Calculated properties

We ran HSE06 hybrid DFT on a (112̄0) slab of FrICl₂ (R3̄m, rhombohedral) (9.5-Å-thick slab) and found that its computed electronic band gap is 3.37 eV. When a (101̄0) slab of AuNiPd₂ (R3̄m, rhombohedral) (4.0-Å-thick slab) is calculated with HSE06 hybrid DFT, the computed electronic band gap is 0.00 eV.